Computed values

According to HSE06 ΔSCF on r2SCAN+rVV10 geometries, a surface Al atom (bonded to 3 O, and to As of the adsorbate; 0.2 Å above the adsorbate-free surface's top heavy atom) beside intact adsorbed AsH3 on clean (0001)-oriented α-Al$_2$O$_3$ surface (at a coverage of 0.73/nm²) (remark: its lab check passed, but had no case like this; its calibration, in a metal, may not carry over) has an Al 2p3/2 core-level binding energy (CLBE, from the surface's pre-adsorption vacuum level, aligned to one measured peak) of 78.44 eV.

According to r2SCAN ΔSCF on r2SCAN+rVV10 geometries, a surface Al atom (bonded to 6 Ru and 3 Al, and to O of the adsorbate; level with the adsorbate-free surface's top heavy atom; one of 2 alike) beside intact adsorbed acetone on bare RuAl (110) substrate (at a coverage of 1.00/nm²) (remark: its lab check passed, but had no case like this; its calibration, in a metal, may not carry over) has an Al 2p3/2 core-level binding energy relative to E$_F$ (calibrated against one experimental peak) of 72.26 eV.

At the PBEsol ΔSCF on r2SCAN+rVV10 geometries level, a surface Al atom (bonded to 3 N, and to N of the adsorbate; level with the adsorbate-free surface's top heavy atom; one of 2 alike) beside reacted SiMe2(NMe2)2 (split into C4H12NSi (on Al and N) and C2H6N (on Al)) on bare AlN (10$\bar{1}$0) substrate (at a coverage of 1.08/nm²) (remark: its lab check passed, but had no case like this; its calibration, in a metal, may not carry over; other products may be lower) shows an Al 2p3/2 core-level binding energy (CLBE, from the surface's pre-adsorption vacuum level, aligned to one measured peak) of 77.57 eV.

According to PBEsol ΔSCF on r2SCAN+rVV10 geometries, a surface Al atom (bonded to 6 Ni and 2 Al, and to O of the adsorbate; 0.2 Å above the adsorbate-free surface's top heavy atom) beside intact adsorbed iPrOH on bare NiAl (110) substrate (at a coverage of 1.08/nm²) (remark: its lab check passed, but had no case like this; its calibration, in a metal, may not carry over) has an Al 2p3/2 core-level binding energy relative to E$_F$ (calibrated against one experimental peak) of 72.86 eV.

According to PBEsol ΔSCF on r2SCAN+rVV10 geometries, a surface Al atom (bonded to 9 Al, and to C of the adsorbate; 0.1 Å above the adsorbate-free surface's top heavy atom) beside the adsorbed product of the step Mo(CO)6 → Mo(CO)5* + CO* on uncovered (111) face of aluminum (at a coverage of 0.91/nm²) (remark: its lab check passed, but had no case like this; the product may have lower forms) has an Al 2p3/2 core-level binding energy relative to E$_F$ (calibrated against one experimental peak) of 72.91 eV and an Al 2p3/2 chemical shift referenced to the substrate's own Al 2p3/2 line of 0.27 eV.

At the HSE06 ΔSCF on r2SCAN+rVV10 geometries level, an Al atom (in C4H10AlO; bonded to O and C, and to 3 N of the surface) of the adsorbed product of the step N-H* + AlMe2(OiPr) → N-AlMe(OiPr)* + CH4 on β-Si3N4(0001) with 6.0 NH2 and 6.0 NH per nm² (coverage 0.67 per nm²) (remark: its lab check passed, but had no case like this; its calibration, in a metal, may not carry over; the product may have lower forms) shows an Al 2p3/2 core-level binding energy (CLBE, from the surface's pre-adsorption vacuum level, aligned to one measured peak) of 77.19 eV.

According to HSE06 ΔSCF on r2SCAN+rVV10 geometries, an Al atom (bonded to 3 O) of gaseous triisopropoxoaluminium (Al(OiPr)3) (isolated molecule) (remark: its lab check passed, but lacked some of these elements; its calibration, in a metal, may not carry over) has an Al 2p3/2 XPS binding energy on the vacuum scale with single-line experimental calibration of 79.89 eV.

At the HSE06 ΔSCF on r2SCAN+rVV10 geometries level, an Al atom (bonded to 3 Cl, and to O of the surface) of intact adsorbed AlCl3 on amorphous SiO$_2$ after drying, with 1.4 free OH/nm² and exposed, strained Si centers (at a coverage of 0.69/nm²) (remark: its lab check passed, but had no case like this; one small patch, and a learned potential made the glass; the surface is metastable, as it has a lower form; its calibration, in a metal, may not carry over; at best metastable, as a reacted form is lower) shows an Al 2p3/2 core-level binding energy (CLBE, from the surface's pre-adsorption vacuum level, aligned to one measured peak) of 80.81 eV.

According to r2SCAN ΔSCF on r2SCAN+rVV10 geometries, an Al atom (bonded to 2 C, and to 3 Ru of the surface) of intact adsorbed AlHMe2 on uncovered (0001) face of ruthenium (at a coverage of 0.99/nm²) (remark: its lab check passed, but had no case like this; its calibration, in a metal, may not carry over; at best metastable, as a reacted form is lower) has an Al 2p3/2 core-level binding energy relative to E$_F$ (calibrated against one experimental peak) of 72.40 eV.

According to r2SCAN ΔSCF on r2SCAN+rVV10 geometries, an Al atom (in C3H8AlO2; bonded to 2 O, and to 2 O of the surface) of the adsorbed product of the step O-AlMe(OiPr)* + H2O → O-Al(OH)(OiPr)* + CH4 (earlier: AlMe2(OiPr) monomer binds at O-H and loses Me as CH4) on amorphous InGaZnO$_4$ with 6.9 OH groups/nm² (at a coverage of 0.86/nm²) (remark: its lab check passed, but had no case like this; one small patch, and a learned potential made the glass; the surface is metastable, as it has a lower form; its calibration, in a metal, may not carry over; the product may have lower forms) has an Al 2p3/2 core-level binding energy (CLBE, from the surface's pre-adsorption vacuum level, aligned to one measured peak) of 78.62 eV.